{"formula": "(010)-oriented ordered Ta0.5Nb0.5Au surface", "sg": "Cmm2", "case": "4.2 Å thick layer", "xc": "MS-B86bl", "electron work function [eV]": 4.42}
{"formula": "ZrBrCl", "sg": "P21/m", "case": "sheet, 1 layer", "xc": "HSE03", "E_vac − E_VBM [eV]": 4.77}
{"formula": "TaSn2S3Se3", "sg": "P3m1", "case": "point defect Te_{Se} (site 1 of 3), 1 in every 12 substituted", "xc": "HSE06+D3(BJ)", "substitution energy [eV]": 0.89}
{"formula": "1T-NbTe2", "xc": "HSE06+D3(BJ)", "average DOS within approximately ±0.4 eV of the Fermi level [states/eV per atom]": 0.481}
{"formula": "(001)-oriented ordered K0.5Li0.5CuCl2 surface", "sg": "I222", "case": "8.0 Å thick layer", "xc": "PBEsol", "specific surface energy [J/m^2]": 0.10}
{"formula": "YAlSi", "case": "(110) thin film, with a thickness of about 7 Å, orientation given in the ordered crystal's own axes", "xc": "SOGGA", "electron work function [eV]": 3.93}
{"formula": "(100)-oriented ordered AgBS0.5Se1.5 surface", "sg": "C2", "case": "9.0 Å thick layer", "xc": "PBEsol", "calculated direct gap E_g,dir [eV]": 1.605}
{"formula": "HfZrCGe", "sg": "P-6m2", "case": "point defect V_{Zr}[0], 32 atoms per supercell", "xc": "LDA", "average DOS within approximately ±0.4 eV of the Fermi level [states/eV per atom]": 0.318}